Calculated properties

## KAgBr3 [Pnma]
HSEsol results
maximum atomic magnetic moment μ_max: 0.21 Bohr magnetons
magnetization: 0.00 T

## FeV3O9 [C2/c]
r2SCAN+U results
calculated lowest direct bandgap: 2.63 eV

## BaAu2Se2 [P41212]
r2SCAN results
V/N: 29.8 Å³/atom

## ZrRhBi [F-43m]
PBE results
V/N: 22.3 Å³/atom